Calculated properties

Crystal, Case, Functional, Remark, Trap level Et(+1/0) measured from EV of the WSe2 monolayer [eV], Trap level Et(0/-1) measured from EV of the WSe2 monolayer [eV]
interstitially incorporated H close to where an amorphous HfO2 film meets a single layer of WSe2, "0.3 Å into the monolayer WSe2 from interface 1, bonded to 1 O at charge +1, bonded to 1 Hf at charge -1", TASK, one site in one model; one charge is only metastable; its depth differs with its charge; the same calculation in HSE06 missed its lab check, 2.72, -0.36